compound & space group & system & method & remark & result \\
\hline
SiOCH, modeled as methylated amorphous SiO₂ with 2.8 Si-CH₃ and 1.4 OH per nm² & - & reaction Ru(tmm)(CO)3 → Ru(tmm)(CO)2* + CO (Ru(tmm)(CO)3 = tricarbonyl(trimethylenemethane)ruthenium) at a full inhibitor layer of tris(dimethylamino)(methyl)silane (bound by SiMe(NMe2)3 + H* → SiC5H15N2* + C2H7N; 0.7 per nm²), 1.45 nm² cell, gas at 10 Pa & transition-state theory on rev-vdW-DF2//r2SCAN+rVV10 & not checked against measurements; one patch of a glass that a learned potential made; the slab may have a lower form; with estimated vibrations & Arrhenius activation energy referenced to the adsorbed state at 250 °C 1.92 eV; log k (base 10, k in s⁻¹) for the surface reaction from the adsorbed state at 250 °C -5.4; log10 of the rate constant of the reverse reaction in s⁻¹ at 250 °C 10.6; activation energy from the local Arrhenius slope for gaseous product desorption at 250 °C 0.19 eV; log10 k in s⁻¹ for the product desorption step at 250 °C 12.2; log10 of the reactive sticking coefficient at 250 °C -19.3 \\
adsorbed BCl₃ on Ru(0001) & - & - & detailed balance with unit sticking on r2SCAN+rVV10//rev-vdW-DF2 & the same calculation in rev-vdW-DF2 missed its lab check on binding energies & base-10 logarithm of the desorption rate constant in s⁻¹ at 200 °C -4.9; base-10 logarithm of the desorption rate constant in s⁻¹ at 300 °C -1.3; base-10 logarithm of the desorption rate constant in s⁻¹ at 400 °C 1.2 \\
low-density amorphous InGaZnO₄ (5.24 g/cm³) & - & O atom (bonded to 2 In and 2 Zn; 3.01 Å from the defect) at an O vacancy holding two H (charge 0; as two H on metals; the missing O was bonded to 1 In, 1 Ga and 1 Zn; nearest metals Ga at 1.7 Å, Zn at 1.8 Å, In at 2.7 Å, Zn at 2.8 Å and In at 3.5 Å) & HSE06 on r2SCAN geometries & such values missed their lab check; a learned potential made the glass & ¹⁷O quadrupole coupling constant (C_Q) 3.36 MHz \\
V_O–Cl complex near the a-SiO₂/a-InGaZnO₄ interface & - & 2.2 Å into the amorphous InGaZnO4 from interface 1 & HSE06 & one site in one model; a lower structure may be missing; not checked against measurements & detachment energy of chlorine as a free atom when the Fermi level lies at the valence band edge of amorphous InGaZnO₄ 1.14 eV; binding energy of Cl relative to a free Cl atom (positive if bound), Fermi level at midgap of amorphous InGaZnO₄ 2.45 eV \\
diamond cubic Si & - & antimony-carbon pair (Sb_Si–Cᵢ), charge 0, spin 1/2, about Cs symmetry, nucleus: Sb with 4 Si at 2.57 to 2.67 Å, part of the defect, 3.29 Å from the atom with the most spin & r2SCAN on HSE06 geometries & the isotropic part lacks core polarization; in a test radical the isotropic part was over 25% off the all-electron value & isotropic part of the ¹²¹Sb hyperfine tensor 539 MHz; b(¹²¹Sb) (hyperfine convention A∥ = a + 2b) -31.3 MHz \\
a free-standing (101) film of 8 cation layers cut from polar orthorhombic (Pca21) HfO2 & - & polar axis c, with 1 × (NH2⁻ added on the positive face and H⁺ added on the negative face) per 36 Å² cell & r2SCAN+rVV10 & not checked against measurements & mean QTAIM charge of the cations in cation plane 7 from the surface at the positive end of the polarization 2.66 e; mean QTAIM charge of the cations in cation plane 8 from the surface at the positive end of the polarization 2.60 e \\
conversion of adsorbed CHNC(CH₃)NC and adsorbed oxygen into adsorbed CNC(CH₃)NC and adsorbed OH on Co(0001) & - & - & rev-vdW-DF2 & this method missed its lab check & E_a relative to separately adsorbed reactants 1.07 eV \\
two-atom system of uncharged Al and Zr in free space & - & lowest electronic state found, positive if the Zr end is positive & scalar-relativistic r2SCAN & - & dipole moment at a separation of 0.5 Å 3.04 D; dipole moment at a separation of 0.6 Å 4.81 D; dipole moment at a separation of 0.7 Å 5.06 D; dipole moment at a separation of 0.8 Å 4.64 D; dipole moment at a separation of 0.9 Å 3.60 D; dipole moment at a separation of 1 Å 3.19 D \\
monoclinic ZrO₂ & - & substitutional chlorine impurity at the oxygen site, charge -1, on the O site with 3 Zr at 2.05 to 2.16 Å, atom: Zr with 6 O at 2.14 to 2.25 Å and 1 Cl at 2.44 Å, 2.4 Å from the defect & r²SCAN & - & net Bader charge on Zr in the ground state 2.31 e; Δq_Bader(Zr) relative to the pristine bulk -0.35 e \\
an isolated pair of neutral Cd and Au atoms & - & lowest electronic state found, head-on collision, by centre-of-mass energy & scalar-relativistic LDA & not checked against measurements & minimum internuclear distance at a collision energy of 1000 eV 0.753 angstrom; minimum internuclear distance at a collision energy of 3000 eV 0.554 angstrom \\
gaseous SnCl2(NH2) & - & name: amidodichlorotin & binary-encounter-Bethe (BEB) theory on Hartree-Fock orbitals with an ωB97M-V threshold & not checked against measurements & total electron ionization (EI) cross-section maximum 12.2 Å²; energy of the electron-impact ionisation cross-section maximum 68 eV \\
gaseous Ru(PhEt) & - & PhEt: ethylbenzene & ωB97M-V//ωB97X-V & the singlet is spin-contaminated, so the true gap may be twice this & singlet energy relative to the triplet 33.5 kJ/mol \\
two-atom system of uncharged Ga and Nb in free space & - & lowest electronic state found & scalar-relativistic r2SCAN & - & E(next) − E(lowest) for the electron configurations found at R = 1.6 Å 0.61 eV; E(next) − E(lowest) for the electron configurations found at R = 1.8 Å 0.28 eV; E(next) − E(lowest) for the electron configurations found at R = 2 Å 0.16 eV; E(next) − E(lowest) for the electron configurations found at R = 2.2 Å 0.43 eV; E(next) − E(lowest) for the electron configurations found at R = 2.4 Å 0.63 eV \\
bcc W(110)/Si/bcc W(110) junction with 12.3 Si atoms per nm² & - & listed from the bottom up, close-packed rows parallel & r2SCAN + Landauer transport & this method missed its lab check on sharp joins of pure metals; an idealized interface & RA 1.76 fΩ m²; mean reflection coefficient for electrons 58.5 %; area-normalised Landauer conductance, G/A 0.3323 ×10¹⁵ S/m² \\
wurtzite AlN co-doped with Zn (12.5% of cation sites) and Ge (12.5% of cation sites) & - & stress-free, one quasi-random Al36Zn6Ge6N48 cell, single domain & PBEsol & not checked against measurements & 33 component of the piezoelectric stress tensor e 1.28 C/m²; 31 component of the piezoelectric stress tensor e -0.57 C/m²; 15 component of the piezoelectric stress tensor e -0.36 C/m²; clamped-film piezoelectric coefficient e31,f -0.94 C/m² \\
gallium zinc oxide (amorphous, 1 Ga per 5 Zn) & - & Zn atom (bonded to 4 O at 1.93 to 2.05 Å), defect-free, quenched sample 1 & r2SCAN with semicore states & such values missed their lab check; a learned potential made the glass & ⁶⁷Zn NQCC (C_Q) 23.4 MHz \\
gas-phase dissociative ionization e⁻ + Nb(NMe2)3 → Nb(NMe2)2 + NMe2⁺ + 2 e⁻ & - & - & ωB97M-V//ωB97X-D3(BJ) & not checked against measurements; a ground state's spin is unsure; the ion is taken intact, though it has a lower isomer & 0 K thermochemical limit for the reaction 12.20 eV \\
Y₂Pt & Pnma & r2SCAN structure, axes b < a < c & r2SCAN+SOC & - & (ρ₀λ)_a, constant mean free path 41.3 ×10⁻¹⁶ Ω m²; (ρ₀λ)_b, constant mean free path 16.0 ×10⁻¹⁶ Ω m²; ρλ along the c axis at constant λ 30.0 ×10⁻¹⁶ Ω m²; ρ_0λ from the directionally averaged conductivity in the constant-mean-free-path approximation 25.0 ×10⁻¹⁶ Ω m² \\
an In dangling bond (backed by two P and one O) near the interface of Al2O3 on In-terminated InP(001) & - & 0.3 Å into the InP from interface 2, the lower cation-terminated (001) face of InP against Al2O3 & HSE06 & one site in one model & total spin magnetic moment (q = -1) 0.00 μ_B; nearest-neighbour distance of the In atom (In–O), q = -1 2.176 angstrom; IAO charge on the indium atom (q = -1) 0.53 e \\
HCHO* → HCO* + H* on Mo(321) & - & - & r2SCAN+rVV10//rev-vdW-DF2 & the same calculation in rev-vdW-DF2 missed its lab check & activation energy from the adsorbed reactant 0.53 eV; transition-state energy referenced to the vapour-phase reactant -2.31 eV \\
gaseous Rh(acac)3⁻ & - & anion of: tris(acetylacetonato)rhodium & ωB97M-V//ωB97X-D3(BJ) & - & ground-state spin multiplicity (2S + 1) 2 \\
YSi & Cmcm & oxygen interstitial defect & r2SCAN + defect scattering theory & not checked against measurements & Tr(Δρ_0)/(3c) (c → 0) 33.2 μΩ cm per at.%; specific residual resistivity along the a axis (dilute limit) 52.8 μΩ cm per at.%; dρ_0,b/dc (c → 0) 38.1 μΩ cm per at.%; c-axis residual resistivity per atomic percent in the dilute limit 8.73 μΩ cm per at.% \\
two-atom system of uncharged As and Rb in free space & - & lowest electronic state found, spin-unrestricted & scalar-relativistic r2SCAN & - & N_α − N_β at R = 0.7 Å 0.00; N_α − N_β at R = 0.8 Å 0.00; N_α − N_β at R = 0.9 Å 0.00; N_α − N_β at R = 1 Å 0.00; N_α − N_β at R = 1.1 Å 0.00; N_α − N_β at R = 1.2 Å 0.00 \\
La,Ga-codoped polar orthorhombic (Pca2_1) ZrO₂ with La on 6.25% and Ga on 6.25% of the cation sites and compensating vacancies on 3.12% of the O sites & - & stress-free, one quasi-random Zr28La2Ga2O62 cell & PBEsol & not checked against measurements; the polar phase is strongly distorted & mean electronic dielectric constant 5.36 \\
gas-phase reaction GaH2(iBu) → GaH2 + iBu & - & - & ωB97M-V//PBE0-D3(BJ) & not checked against measurements & DH_298 (bond dissociation enthalpy) 301.5 kJ/mol; Gibbs energy change on reaction at 298 K and 1 bar 249 kJ/mol; Gibbs energy change on reaction at 500 K and 1 bar 213 kJ/mol; Gibbs energy change on reaction at 700 K and 1 bar 177 kJ/mol \\
gas-phase dissociative ionization e⁻ + GaMe(CF3) → GaMe + CF3⁺ + 2 e⁻ & - & - & B2GP-PLYP-D3(BJ)//ωB97X-D3(BJ) & not checked against measurements & 0 K thermochemical limit for the reaction 10.48 eV \\
the gas-phase dissociative ionization e⁻ + GeH2Cl2 → GeHCl2 + H⁺ + 2 e⁻ & - & - & r2SCAN-D4//ωB97X-D3(BJ) & not checked against measurements & 0 K thermochemical limit for the reaction 16.86 eV \\
MgO & Fm-3m & Na on Mg's site, charge -1, no free-carrier scattering, 1e20 defects/cm³ & r2SCAN + T-matrix and Boltzmann transport & this method missed its lab check on dopants that give free carriers; the defect's scattering is probably a little low & k_L (T = 300 K, boundary scattering length 20 nm) 18.4 W m-1 K-1; k_L (T = 300 K, boundary scattering length 100 nm) 30.3 W m-1 K-1; k_L (T = 300 K, boundary scattering length 1000 nm) 41.5 W m-1 K-1 \\
gas-phase dissociative electron attachment e⁻ + ZrCp(OH) → Zr(OH) + Cp⁻ & - & - & r2SCAN-D4//ωB97X-D3(BJ) & not checked against measurements & 0 K thermochemical limit for the reaction 2.94 eV \\
amorphous Al₂O₃ surface bearing 7.2 OH groups per nm² & - & reaction [C6H6N]* + Mo(PhEt)2 → [C6H6N]Mo(PhEt)* + PhEt (Mo(PhEt)2 = bis(ethylbenzene)molybdenum) at a full inhibitor layer of aniline (bound by aniline + OH* → C6H6N* + H2O; 4.5 per nm²), less one molecule per cell,, 1.11 nm² cell, gas at 10 Pa & transition-state theory on r2SCAN+rVV10 & not checked against measurements; from a constrained structure, not a true saddle; one patch of a glass that a learned potential made; the constraint may raise the top; the slab has a lower form; with estimated vibrations & Arrhenius activation energy referenced to the adsorbed state at 250 °C 3.86 eV; log₁₀ of the Arrhenius prefactor for the surface reaction starting from the adsorbed state, in s⁻¹, at 250 °C 12.2; log k (base 10, k in s⁻¹) for the surface reaction from the adsorbed state at 250 °C -25.0; log10 of the reactive sticking coefficient at 250 °C -36.0 \\
GeSi₃ & P4̄m2 & arsenic interstitial defect, an ordered alloy & HSE06 & a lower state may be missing; this method missed its lab check & highest stable charge state 1 e; lower limit of the stable charge states -1 e \\
gas-phase silylation reaction WOF₄ + Si₂H₆ → WO(SiH₃)F₃ + SiH₃F & - & - & r2SCAN-D4//ωB97X-D3(BJ) & not checked against measurements & 298 K reaction enthalpy 17.0 kJ/mol \\